- GeSe(100) on a Rb2HgO2(110) substrate: r²SCAN+rVV10 ideal work of separation 0.474 J m⁻², minimum atom–atom distance between film and substrate 1.99 Å, interfacial dipole 2.48 eV
- Cu(100) on a CaSO4(010) substrate: r²SCAN+rVV10 minimum atom–atom distance between film and substrate 2.24 Å, interfacial dipole 0.750 eV
- Si3Ge(112) [diamond structure (110)] on a CuGaS2(110) substrate: r²SCAN+rVV10 ideal work of separation 2.02 J m⁻², minimum atom–atom distance between film and substrate 2.22 Å, interfacial dipole 0.381 eV
- SrF2(110)/ZnGa2O4(110) stack: r²SCAN+rVV10 with HSE06 band edges valence band offset (film relative to the substrate) -1.64 eV, conduction band offset (film relative to the substrate) 3.01 eV